Calculated properties

- Si dangling bond (backed by three O) with added H near the interface of SiO2 on Si(001), 3.1 angstroms inside the SiO2 (amorphous) from interface 1: HISS (remark: one site in one model; a lower structure may be missing; the same calculation in HSE06 missed its lab check) energy required to remove the H atom to a free neutral atom at fixed defect charge 0 4.35 eV, energy required to remove H as a free atom with EF at the top of the Si valence band 3.92 eV, Eb vs. free H atom (EF at Si midgap, positive if bound) 4.35 eV, energy gained on binding a free hydrogen atom when the Fermi level lies at the conduction band minimum of silicon 4.35 eV
- oxygen-vacancy–hydrogen complex near the amorphous SiO2/amorphous InGaZnO4 interface (model no. 2), 1.7 angstroms inside the SiO2 (amorphous) from interface 1: HSE06 (remark: one site in one model; includes a wider rearrangement of the stack; the passivant doesn't stay bonded at the defect; not checked against measurements) energy required to remove the H atom to a free neutral atom at fixed defect charge +2 3.15 eV
- an O vacancy with added H near the interface of amorphous Al2O3 on amorphous In3GaZn2O8, 0.6 Å into the amorphous In3GaZn2O8 from interface 2: r²SCAN (remark: one site in one model; a lower structure may be missing; not checked against measurements) E_bind of H (isolated-atom reference, positive = stable against loss of the atom), EF at the amorphous In3GaZn2O8 CBM 2.93 eV
- V_O + H near the interface of a-Al2O3 on a-InGa3Zn2O8, 1.1 angstroms inside the InGa3Zn2O8 (amorphous) from interface 1: r²SCAN (remark: one site in one model; a lower structure may be missing; the passivant doesn't stay bonded at the defect; includes a wider rearrangement of the stack; not checked against measurements) energy required to remove the H atom to a free neutral atom at fixed defect charge +2 1.78 eV